Computed values

## isolated neutral Os–Ir atom pair, lowest electronic state found, relative to the separate atoms
scalar-relativistic ωB97M-V results
remark: not checked against measurements; lacks spin-orbit coupling, which matters here
two-body interaction energy at 1.1 Å separation: 181.2 eV
two-body interaction energy at 1.2 Å separation: 108.9 eV
two-body interaction energy at 1.3 Å separation: 64.36 eV
two-body interaction energy at 1.4 Å separation: 37.02 eV
two-body interaction energy at 1.5 Å separation: 20.34 eV
two-body interaction energy at 1.6 Å separation: 10.27 eV

## isolated neutral Ta–Hg atom pair, lowest electronic state found, relative to the separate atoms
scalar-relativistic MP2 results
remark: not checked against measurements; lacks spin-orbit coupling, which matters here
two-body interaction energy at 2.2 Å separation: 1.768 eV
two-body interaction energy at 2.4 Å separation: 0.527 eV
two-body interaction energy at 2.6 Å separation: -0.059 eV
two-body interaction energy at 2.8 Å separation: -0.251 eV